{"formula": "a bilayer of H-WSTe (Te-W-S from the bottom) on MoSe2 sliding from AbA BcB to AbA CaC stacking", "case": "sites lettered from the bottom, anions in capitals, strained to a common lattice", "xc": "HSE06-D3(BJ) on r2SCAN+rVV10 geometries", "remark": "not checked against measurements", "change in the electrostatic potential discontinuity, top-side minus bottom-side vacuum [mV]": 68.3, "2D ferroelectric polarization (half the magnitude of the out-of-plane dipole change per area on switching) [pC/m]": 0.302}